Computed values

[Au(NO3)2]- in aqueous media, linear, singlet, ligand bound by 2 O; ligand, in any protonation state: nitrate by B3LYP-D4/C-PCM with no outer waters -> ZPVE 82.0 kJ mol⁻¹, ligancy of Au 2